Computed values

hexagonal GaN (P6_3mc, no. 186), slip by 1/3[1-100] on the (0001) plane, in the glide set, under 2% compressive biaxial strain in the plane | r2SCAN | magnitude of the slip vector 1.801 Å
Σ5 (210)[001] symmetric tilt CSL boundary in L1₂ Al3Sc with Al substituted by Ag, substituting on the most compressed Al site, one solute atom per 1.12 nm² | r2SCAN (remark: not checked against measurements) | energy change on moving the solute from a substitutional site in bulk Al3Sc to the segregation site -0.03 eV
gaseous NiCl2(NH3), name: amminedichloronickel | r2SCAN-D4//ωB97X-D3(BJ) (remark: not checked against measurements) | vertical ionisation energy (VIE) 9.35 eV | vertical EA 1.70 eV | adiabatic electron affinity (AEA) 1.73 eV | negative-ion vertical detachment energy 1.92 eV
fcc-Ir(111)/N/fcc-Ir(111) with an interfacial N areal density of 12.1 nm⁻², listed from the bottom up, close-packed rows parallel, the two leads aligned | LAK + Landauer transport (remark: the same calculation in r2SCAN missed its lab check on sharp joins of pure metals; an idealized interface) | RA 1.15 fΩ m² | mean electron reflectivity 68.2 % | Landauer G/A 0.5915 ×10¹⁵ S/m²
P42/nmc-phase ZrO2 whose cation sites are 3.12% Y and whose anion sites are 1.56% F, stress-free, one quasi-random Zr31YO63F cell | r2SCAN+rVV10 | Bader charge of Y (average) 2.27 e | Bader charge of Zr (average) 2.70 e | Bader charge of O (average) -1.35 e | Bader charge of F (average) -0.83 e
β-Si3N4 (P63/m), O on N's site next to P on Si's site, in its lowest form at each charge | DD-r2SCAN (remark: not checked against measurements) | lowest eigenvalue of the elastic dipole tensor in charge state 0 (positive for lattice expansion) -8.8 eV | intermediate principal elastic dipole component, charge 0 (sign convention: positive = expansive) 0.5 eV | P_1 in the 0 charge state (elastic dipole principal values ordered P_1 ≥ P_2 ≥ P_3, positive for dilatation of the crystal) 7.4 eV
initially bare Ni(110), after adsorbing 17.7 H per nm², 0.68 nm² cell | rev-vdW-DF2//r2SCAN+rVV10 (remark: its electronic state is in doubt; r2SCAN+rVV10 missed its lab check on level shifts) | vacuum level relative to the Fermi level 5.40 eV | shift in work function (ΔΦ) caused by the surface modification 0.62 eV
InGaZnO4 (amorphous, quench rate = 270 K/ps), In atom (neighbours O at 2.12, 2.18, 2.20, 2.21 and 2.32 Å; nearest metal Ga at 3.02 Å; 3.52 Å from the defect) at an O vacancy holding one H (charge 0; as H on metal; the missing O was bonded to 2 In and 2 Zn; nearest metals Zn at 1.9 Å, In at 2.0 Å, In at 2.5 Å, Zn at 2.8 Å and In at 3.5 Å) | HSE06 on r2SCAN geometries (remark: a learned potential made the glass; this form is never the stable one in HSE06) | N_s↑ − N_s↓ in the atom's PAW sphere 0.012 electrons | α minus β p-electron population in the atom's PAW sphere 0.027 electrons | d contribution to the atomic spin moment inside the PAW sphere 0.016 electrons
polar Pca2₁ phase of ZrO2 with 12.5 cat.% La and compensating vacancies on 3.12% of O sites, (001) film at +2% biaxial strain, one quasi-random Zr28La4O62 cell | LDA (remark: not checked against measurements; the polar phase is strongly distorted) | cell length a 5.308 Å | b-axis length 5.195 Å | lattice constant c 5.073 Å
perovskite-phase NdInO3, stress-free, space group Pnma, pseudocubic axes a ≤ b ≤ c | PBEsol (remark: the same calculation in r2SCAN+rVV10 missed its lab check) | soft-mode frequency along the a axis 106 cm-1 | soft phonon frequency for polarization along b 143 cm-1 | soft-mode wavenumber along c 143 cm-1 | relative contribution of the soft mode to the lattice dielectric constant along a 0.33 | Δε_soft/ε_ion along b 0.19 | fractional soft-mode contribution to ε_ion along c 0.19
amorphous In-Ga-Zn-O (In:Ga:Zn = 2:1:2), Zn atom (with a share of the trapped electrons; neighbours O at 1.88, 2.03 and 2.26 Å; nearest metal Zn at 2.45 Å; 1.56 Å from the defect) at an O vacancy (charge 0; the missing O was bonded to 1 In and 3 Zn; nearest metals Zn at 1.5 Å, Zn at 1.6 Å, In at 2.0 Å, Zn at 3.1 Å and Ga at 3.6 Å) | LAK ΔSCF on r2SCAN geometries (remark: not checked against measurements; a learned potential made the glass) | XPS chemical shift ΔE_b of the Zn 2p level relative to its mean in the defect-free film -0.02 eV
m-HfO2, interstitial Ta atom (Ta_i) | HSE06 (remark: a lower state may be missing; this method missed its lab check) | q_max (stable charge states) 5 e | minimum stable charge q_min -1 e
product complex for the gas-phase protonolysis reaction HfF4 + HI → HfF3I + HF, singlet | PBE0-D3(BJ)//ωB97X-D3(BJ) (remark: not checked against measurements) | enthalpy minus the summed enthalpies of the isolated reactants, all at 298 K -3.2 kJ/mol
amorphous In-Ga-Zn-O (In:Ga:Zn = 5:1:3), O atom (of a hydroxyl; neighbours In at 2.18 Å (which has 6 O), Zn at 2.20 Å (6 O), In at 2.25 Å (6 O); H at 0.978 Å; 0.98 Å from the defect) at interstitial H (charge +1; as a hydroxyl; nearest metals In at 2.6 Å, Zn at 2.6 Å, In at 2.6 Å, In at 2.6 Å and In at 2.7 Å), 1 eV broadening, energy scale calibrated to ZnO's measured peak | LAK with a full core hole on r2SCAN geometries (remark: not checked against measurements; a learned potential made the glass) | O K-edge XANES peak height (absolute cross section, peak 1 of 2) 1.34 Mb | peak absorption cross section at the oxygen K edge (2nd peak out of 2) 0.79 Mb
gaseous Si(CF3)F, name: fluoro(trifluoromethyl)silicon | binary-encounter-Bethe (BEB) theory on Hartree-Fock orbitals with an ωB97M-V threshold (remark: not checked against measurements) | maximum total electron-impact ionization cross section 7.76 Å² | incident electron energy at maximum ionization cross section 106 eV
vapor-phase conversion of Ga(CH3)3 and OH into Ga(CH2)(CH3)2 and H2O by an abstraction mechanism | ωB97X-D3(BJ) | reaction entropy ΔS_r (298 K, 1 bar) 12.3 J/(mol K) | ΔZPE_rxn 0.5 kJ/mol